Compound; Space group; System; Method; Remark; Result
substitutional N at the O site in a-InGaZnO with In:Ga:Zn = 2:3:1; -; O site with d(O–Ga) = 1.98 Å and d(O–In) = 2.14, 2.20, 2.28 Å in the defect-free cell; DD-PBE0; "a learned potential made the glass; not checked against measurements, and a related check on crystals missed; one site in one model"; "(+1/−1) CTL below the CBM 0.94 eV; (+1/−1) CTL above the VBM 2.54 eV"
BN; F-43m; Br_i diffusion, path: the lowest for long-range travel, charge +1; HSE06; not checked against measurements; "migration energy 5.84 eV; ΔVm (> 0 if the migration barrier rises under compression) 0.6 Å3; lowest slope of migration energy vs. tensile biaxial strain in the (001) plane among hop orientations -180 meV/%; highest slope of migration energy vs. tensile biaxial strain in the (001) plane among hop orientations 63 meV/%; smallest signed change in migration barrier per unit tensile strain over all orientations, uniaxial stress along [110] -163 meV/%; highest change in migration barrier per unit tensile strain over all orientations, uniaxial stress along [110] 202 meV/%"